Relaxed structures from a DFT study of a Si vacancy near the interface of SiO2 on the polar faces of 4H-SiC (model 4)

They can include metastable forms and reference structures, such as a clean host or a free molecule. Learned potentials proposed many of the starting structures, and made any amorphous part.

A periodic cell (C184H16O124Si235, charge +2), relaxed in HSE06:
559
Lattice="10.6704 11.089 0 -11.524 11.089 0 -0.2095 -0.4619 25.8273" pbc="T T T"
C -0.871 9.217 0.573
C -1.294 20.302 0.565
C 0.774 3.344 0.736
C -2.196 4.138 0.66
C -3.915 9.969 0.677
C 7.193 9.968 0.674
C -9.868 11.49 0.733
C 9.328 12.222 0.729
C -4.806 13.017 0.707
C 6.299 13.018 0.703
C 0.345 14.413 0.75
C -2.629 15.215 0.669
C 2.949 5.559 0.826
C -0.018 6.301 0.807
C -3.04 7.039 0.809
C -6.02 7.742 0.845
C -8.902 8.568 0.777
C 2.199 8.581 0.824
C -6.91 10.675 0.765
C 4.199 10.675 0.793
C 1.237 11.483 0.759
C -1.766 12.217 0.757
C -5.594 15.815 0.828
C 5.506 15.809 0.821
C 2.528 16.622 0.8
C -0.457 17.368 0.785
C -3.467 18.124 0.811
C 5.075 7.755 0.883
C -7.747 13.679 0.856
C 3.353 13.657 0.875
Si -1.32 7.53 1.329
Si 0.804 9.752 1.336
Si -2.174 10.461 1.266
Si 8.941 10.464 1.252
Si -5.2 11.248 1.266
Si 5.915 11.253 1.252
Si -3.065 13.467 1.314
Si 8.045 13.476 1.298
Si 1.265 17.884 1.322
Si -1.74 18.613 1.323
Si 0.39 20.84 1.323
Si 0.367 1.619 1.358
Si 2.488 3.835 1.381
Si -0.488 4.585 1.359
Si -3.46 5.313 1.386
Si 4.655 6.015 1.39
Si 1.696 6.819 1.371
Si -4.32 8.248 1.392
Si 6.788 8.248 1.395
Si -8.166 11.942 1.393
Si 2.937 11.926 1.417
Si -0.056 12.692 1.391
Si 2.06 14.909 1.377
Si -0.92 15.658 1.365
Si -3.886 16.397 1.393
Si 4.227 17.1 1.375
Si -7.248 8.98 1.532
Si -6.069 14.156 1.537
Si 5.034 14.154 1.531
Si 3.855 8.997 1.575
C 0.382 1.614 3.247
C -1.33 7.531 3.238
C 0.785 9.727 3.238
C -2.185 10.464 3.194
C 8.938 10.469 3.182
C -5.167 11.225 3.206
C 5.97 11.234 3.207
C -3.038 13.439 3.229
C 8.072 13.454 3.213
C 1.247 17.881 3.236
C -1.745 18.614 3.232
C 0.383 20.821 3.227
C 2.503 3.841 3.282
C -0.476 4.579 3.255
C -3.464 5.299 3.276
C 4.667 6.035 3.292
C 1.682 6.844 3.297
C -4.317 8.263 3.278
C 6.792 8.269 3.282
C 2.95 11.924 3.341
C -8.159 11.951 3.282
C -0.028 12.661 3.299
C 2.074 14.898 3.276
C -0.905 15.637 3.26
C -3.887 16.387 3.282
C 4.237 17.109 3.277
C -7.279 8.994 3.365
C 3.825 9.028 3.442
C 5.064 14.15 3.366
C -6.034 14.161 3.371
Si 7.246 9.991 3.838
Si 9.348 12.204 3.839
Si 0.798 3.34 3.881
Si -2.175 4.078 3.878
Si 2.944 5.569 3.894
Si -0.045 6.311 3.866
Si -3.036 7.03 3.881
Si -6.007 7.748 3.922
Si 5.107 7.749 3.924
Si 2.067 8.57 3.948
Si -0.929 9.241 3.859
Si -3.897 9.991 3.856
Si -6.861 10.737 3.903
Si 4.304 10.763 3.883
Si 1.239 11.397 3.925
Si -9.868 11.459 3.874
Si -1.765 12.188 3.853
Si -4.733 12.927 3.895
Si 6.392 12.947 3.874
Si -7.755 13.678 3.924
Si 3.344 13.673 3.916
Si 0.373 14.401 3.892
Si -2.608 15.15 3.887
Si -5.586 15.896 3.925
Si 5.508 15.895 3.916
Si 2.515 16.633 3.873
Si -0.465 17.376 3.858
Si -3.444 18.115 3.88
Si 1.66 19.591 3.893
Si -1.319 20.33 3.853
C 7.233 10.004 5.735
C 9.348 12.201 5.739
C -0.473 17.354 5.75
C -1.327 20.332 5.746
C 0.799 3.339 5.764
C -2.177 4.064 5.765
C 2.928 5.612 5.777
C -0.045 6.307 5.756
C -3.048 7.017 5.769
C -6.022 7.753 5.794
C 5.064 7.801 5.792
C -0.94 9.238 5.754
C -3.904 9.989 5.755
C -6.872 10.735 5.784
C -9.868 11.461 5.761
C -1.755 12.184 5.753
C -4.735 12.934 5.783
C 6.39 12.927 5.76
C 3.357 13.615 5.782
C -7.744 13.693 5.795
C 0.386 14.351 5.774
C -2.608 15.14 5.773
C -5.595 15.909 5.797
C 5.502 15.88 5.789
C 2.511 16.612 5.758
C -3.462 18.114 5.767
C 1.652 19.587 5.772
C 2.068 8.74 5.885
C 1.338 11.254 5.876
Si 2.074 2.104 6.402
Si -0.9 2.833 6.402
Si -3.878 3.578 6.414
Si 4.212 4.338 6.404
Si 1.226 5.063 6.39
Si -1.766 5.792 6.397
Si -4.755 6.522 6.416
Si 3.348 7.341 6.438
Si 0.306 8.022 6.425
Si -2.65 8.745 6.395
Si -5.605 9.491 6.413
Si 5.591 9.475 6.396
Si -8.584 10.231 6.398
Si -0.537 10.931 6.422
Si -11.57 10.969 6.386
Si -3.473 11.696 6.417
Si 7.668 11.711 6.403
Si -6.451 12.452 6.422
Si 4.704 12.466 6.376
Si 1.665 13.115 6.437
Si -1.335 13.904 6.411
Si -4.313 14.658 6.42
Si 3.794 15.386 6.399
Si 0.805 16.109 6.385
Si -2.181 16.866 6.392
Si -5.163 17.623 6.422
Si 2.934 18.348 6.398
Si -0.052 19.088 6.391
Si -3.021 19.832 6.388
C 2.054 10.099 6.551
C 2.388 10.195 8.033
C 4.631 12.405 8.248
C -0.059 -0.116 8.275
C 2.07 2.105 8.283
C -0.915 2.821 8.301
C -3.898 3.553 8.301
C 4.214 4.307 8.275
C 1.217 5.048 8.267
C -1.781 5.774 8.28
C -4.769 6.516 8.295
C 6.333 6.529 8.293
C -7.743 7.258 8.28
C 3.354 7.265 8.295
C 0.331 7.997 8.29
C -2.64 8.744 8.283
C 8.467 8.751 8.273
C -5.606 9.485 8.31
C 5.478 9.498 8.26
C -8.589 10.228 8.284
C -0.522 10.968 8.288
C -3.483 11.698 8.308
C 7.632 11.699 8.29
C -6.455 12.438 8.311
C 1.638 13.19 8.293
C -1.346 13.906 8.308
C -4.319 14.655 8.312
C 3.787 15.379 8.266
C 0.793 16.128 8.262
C -2.197 16.869 8.278
C -0.067 19.095 8.28
Si 4.169 10.696 8.848
Si -1.337 1.096 8.939
Si 0.79 3.332 8.921
Si -2.186 4.052 8.938
Si -5.186 4.788 8.913
Si 2.928 5.519 8.887
Si -0.076 6.253 8.896
Si -3.068 7.01 8.898
Si -6.045 7.76 8.925
Si 5.054 7.756 8.918
Si -9.018 8.499 8.896
Si 2.053 8.473 8.869
Si -0.946 9.246 8.915
Si -3.904 9.979 8.947
Si 7.212 9.989 8.928
Si -6.889 10.711 8.944
Si -9.868 11.47 8.894
Si 1.189 11.479 8.866
Si -4.755 12.934 8.949
Si 6.355 12.919 8.926
Si -7.741 13.671 8.901
Si 3.35 13.668 8.885
Si 0.353 14.428 8.923
Si -2.613 15.15 8.941
Si -5.611 15.881 8.916
Si 2.502 16.614 8.881
Si -0.486 17.358 8.887
Si -3.481 18.105 8.894
Si -1.344 20.343 8.895
Si -1.797 12.19 8.953
C 2.931 5.513 10.743
C 2.068 8.506 10.735
C 1.229 11.465 10.725
C 3.363 13.654 10.744
C 2.507 16.597 10.74
C -1.358 1.089 10.838
C 0.784 3.34 10.811
C -2.185 4.059 10.835
C -5.195 4.78 10.788
C -0.065 6.264 10.757
C -3.072 7.01 10.76
C -6.049 7.762 10.813
C 5.05 7.769 10.798
C -9.021 8.493 10.768
C -0.93 9.253 10.777
C -3.899 9.979 10.843
C 7.194 9.978 10.817
C -6.892 10.704 10.847
C 4.169 10.691 10.762
C -9.868 11.481 10.759
C -1.789 12.178 10.847
C -4.751 12.933 10.841
C 6.337 12.924 10.812
C -7.739 13.666 10.766
C 0.359 14.426 10.807
C -2.606 15.152 10.839
C -5.619 15.875 10.792
C -0.483 17.354 10.753
C -3.493 18.102 10.754
C -1.348 20.345 10.766
Si 1.655 6.746 11.337
Si -1.351 7.507 11.328
Si 0.793 9.751 11.345
Si 1.235 17.836 11.349
Si -1.766 18.6 11.321
Si 0.361 1.605 11.408
Si 2.516 3.784 11.415
Si -3.494 5.284 11.414
Si -6.48 6.024 11.393
Si 4.618 6.025 11.388
Si 6.77 8.249 11.421
Si -4.333 8.25 11.434
Si -10.293 9.755 11.354
Si 5.902 11.201 11.44
Si -8.164 11.969 11.435
Si 2.925 11.963 11.404
Si -0.071 12.692 11.397
Si -6.062 14.148 11.447
Si 5.035 14.144 11.432
Si 2.092 14.872 11.403
Si -3.917 16.376 11.415
Si -2.623 2.339 11.482
Si -0.48 4.577 11.5
Si -7.345 8.975 11.486
Si 3.745 8.971 11.458
Si -2.199 10.444 11.529
Si 8.905 10.444 11.513
Si -5.182 11.209 11.486
Si -3.049 13.436 11.496
Si -0.903 15.672 11.498
C -1.355 7.508 13.139
C -1.776 18.596 13.132
C 1.695 6.697 13.172
C -10.253 9.804 13.191
C 0.842 9.803 13.178
C -0.079 12.694 13.248
C 1.271 17.778 13.185
C 0.342 1.611 13.259
C 2.634 3.661 13.312
C -3.534 5.27 13.29
C -6.501 6.025 13.257
C 4.595 6.031 13.251
C -4.324 8.241 13.319
C 6.774 8.242 13.303
C 5.902 11.204 13.339
C -8.126 12.127 13.348
C 2.971 12.118 13.317
C 4.872 14.093 13.342
C 2.212 14.743 13.297
C -3.958 16.363 13.291
C -2.644 2.354 13.398
C 3.725 8.975 13.422
C -5.182 11.211 13.38
C -3.063 13.448 13.412
C -6.223 14.1 13.358
C -0.449 4.608 13.493
C -7.37 8.973 13.454
C -2.183 10.41 13.543
C 8.91 10.41 13.528
C -0.872 15.696 13.492
Si -3.004 7.009 13.819
Si 1.239 11.508 13.848
C -7.751 13.664 13.772
C 3.346 13.655 13.75
Si -3.426 18.102 13.812
Si -5.289 4.769 13.882
Si 2.928 5.459 13.865
Si -0.001 6.48 13.919
Si -6.016 7.703 13.927
Si 5.082 7.707 13.911
Si 1.895 8.425 13.903
Si -0.751 9.102 13.927
Si 4.177 10.75 13.946
Si -9.861 11.512 13.862
Si 0.436 14.367 13.947
Si -5.714 15.864 13.885
Si 2.504 16.54 13.866
Si -0.425 17.567 13.923
Si 1.469 19.512 13.916
Si -1.177 20.19 13.926
Si -1.325 1.104 13.989
Si 0.856 3.281 13.957
Si -2.238 4.11 14.014
Si 7.121 9.936 14.041
Si -6.916 10.755 13.972
Si -1.746 12.194 13.994
Si 6.291 12.944 13.989
Si -4.798 12.95 14.009
Si -2.66 15.204 14.018
Si -3.972 9.935 14.066
H 3.327 13.659 14.842
H -7.769 13.68 14.864
C 0.386 8.015 15.126
C -0.048 19.1 15.131
O -2.659 6.966 15.423
O -3.088 18.07 15.418
O -5.453 4.886 15.506
O 2.796 5.439 15.492
O -5.737 7.487 15.535
O 5.354 7.504 15.522
O -10.041 11.532 15.505
O 1.075 11.53 15.491
O -5.884 15.993 15.508
O 2.374 16.5 15.493
O -1.052 1.206 15.617
O 0.873 3.012 15.595
O -2.494 4.344 15.634
O -6.863 10.668 15.611
O 4.226 10.663 15.584
O -1.459 12.294 15.619
O -4.604 13.009 15.633
O 6.476 12.993 15.615
O 0.463 14.096 15.584
O -2.919 15.449 15.636
O -4.358 9.854 15.686
O 6.731 9.866 15.66
Si 0.456 1.533 16.166
H 0.394 8.07 16.208
Si 0.05 12.619 16.161
H -0.044 19.156 16.212
Si -2.648 5.736 16.483
Si -5.502 6.188 16.492
Si 5.593 6.21 16.487
Si -3.076 16.842 16.483
Si -5.669 10.209 16.616
Si 5.418 10.207 16.594
Si 2.884 5.491 17.105
Si 2.455 16.564 17.105
Si -4.809 12.933 17.233
Si 6.276 12.928 17.219
O -4.066 6.008 17.274
O -4.496 17.121 17.269
O -1.326 5.734 17.396
O -6.809 6.248 17.449
O 4.286 6.273 17.445
O -1.757 16.836 17.401
O 1.428 6.083 17.525
O 1.002 17.166 17.519
O -5.287 11.444 17.568
O 5.791 11.44 17.552
O -6.007 13.952 17.569
O 5.083 13.951 17.558
O 4.835 9.194 17.739
O 0.152 12.536 17.745
O 0.549 1.452 17.751
O -6.254 9.199 17.761
O 3.2 4.11 17.884
O 2.758 15.183 17.892
Si -0.036 6.201 18.232
O -3.517 13.108 18.205
O 7.564 13.097 18.199
Si -0.459 17.293 18.231
O -0.359 7.758 18.56
Si -7.056 14.522 18.647
Si 4.037 14.514 18.644
O -0.774 18.85 18.56
O -0.591 10.38 19.12
O -1.021 21.465 19.129
Si 0.231 0.869 19.219
Si -0.181 11.959 19.213
Si -6.528 9.615 19.32
Si 4.573 9.599 19.302
O -7.59 10.823 19.494
O 3.518 10.811 19.492
O -7.775 13.375 19.479
O 3.336 13.362 19.483
O 0.031 5.242 19.554
Si -0.021 8.949 19.599
O -0.388 16.333 19.552
Si -0.445 20.036 19.606
O -9.516 8.996 19.75
O 1.579 8.991 19.736
O -6.127 15.398 19.669
O 4.963 15.397 19.662
O -1.006 1.752 19.8
O -1.409 12.854 19.791
Si 8.048 13.041 19.762
Si -3.028 13.051 19.765
O 5.968 9.938 19.987
O -5.142 9.975 20.011
O -9.944 12.038 20.112
O 1.165 12.026 20.112
O 2.235 6.454 20.24
O 4.017 8.34 20.165
O -7.077 8.354 20.182
Si -8.326 12.07 20.199
Si 2.783 12.056 20.2
O 1.816 17.547 20.239
O -3.19 3.364 20.367
O -3.6 14.46 20.372
Si -8.574 8.012 20.617
Si 2.52 8.009 20.607
O -3.579 11.847 20.715
O 7.483 11.841 20.711
Si 1.061 5.453 20.764
Si -5.075 14.978 20.843
Si 6.011 14.985 20.84
Si 0.644 16.543 20.761
O -2.841 9.288 20.955
O 8.264 9.293 20.962
O -0.522 8.497 21.073
Si -4.039 10.346 21.086
Si 7.048 10.33 21.078
O -0.95 19.574 21.076
O 1.772 4.155 21.427
O 1.355 15.242 21.422
O -5.707 13.692 21.587
O 5.373 13.714 21.601
O -2.514 6.766 21.74
O -2.949 17.851 21.741
Si -1.934 8.273 21.801
O -7.889 12.208 21.767
O 3.219 12.187 21.769
Si -2.361 19.356 21.804
O -4.537 5.152 21.85
O -4.961 16.226 21.865
O 0.372 6.187 22.034
O -0.045 17.27 22.034
O -8.954 8.205 22.197
O 2.142 8.21 22.188
Si -6.946 13.281 22.512
Si 4.144 13.272 22.522
O -4.552 10.077 22.608
O 6.52 10.053 22.596
Si -3.609 6.117 22.743
Si -4.031 17.194 22.752
Si 2.447 4.38 22.9
O -7.712 14.648 22.918
Si 2.003 15.461 22.909
Si 1.38 7.028 23.008
O 3.35 14.611 22.958
Si 0.957 18.111 23.018
O 2.592 5.959 23.303
O 2.17 17.038 23.307
O -4.459 7.387 23.379
O 6.637 7.371 23.394
O -1.878 8.577 23.409
O -2.314 19.657 23.412
Si 6.25 8.938 23.741
Si -4.848 8.953 23.738
O -2.875 5.187 23.898
O -6.327 12.679 23.895
O 4.785 12.663 23.895
O -3.288 16.267 23.904
O -6.45 9.042 23.981
O 4.649 9.023 24.011
O 0.965 1.429 24.143
O -0.952 3.306 24.118
O 1.531 3.902 24.119
O -11.099 10.06 24.1
O -0.001 10.072 24.123
O -3.866 13.648 24.082
O 7.249 13.65 24.081
O -1.396 14.344 24.131
O 1.055 15.011 24.116
O 0.364 7.486 24.186
O 2.561 10.745 24.2
O -8.547 10.758 24.174
O 0.578 12.522 24.158
O -0.077 18.557 24.184
Si -0.703 8.684 24.523
Si -1.13 19.766 24.518
Si -2.432 3.758 24.588
Si -2.867 14.83 24.596
Si 0.487 2.86 24.712
Si -10.046 11.101 24.702
Si 1.063 11.1 24.723
Si 0.052 13.937 24.723
Si -7.626 9.635 24.899
Si 3.479 9.623 24.927
Si -5.255 13.386 24.878
Si 5.855 13.384 24.869
O -4.054 9.457 25.066
O 7.045 9.462 25.062
O -8.634 8.343 25.239
O 2.475 8.337 25.289
O -5.777 14.941 25.258
O 5.321 14.931 25.251
H -0.196 5.838 25.54
H -3.286 6.572 25.546
H -1.945 11.777 25.486
H 9.135 11.775 25.458
H 2.347 16.166 25.537
H -0.668 16.891 25.518
H -3.715 17.653 25.548
H 2.746 5.126 25.562
H -6.292 7.292 25.58
H 4.779 7.323 25.621
H -7.89 13.233 25.591
H 3.208 13.177 25.608
